- the reaction RuO(acac)* → Ru(acac)* + O* on Ru(0001), acac: acetylacetonate: rev-vdW-DF2 length of the breaking Ru-O bond in the transition state 2.54 Å, TS imaginary mode frequency with a frozen slab (absolute value) 187 cm^-1, net charge on the adsorbate at the saddle point (Bader partitioning) -0.82 e, change in forward activation energy on including zero-point energy 0.02 eV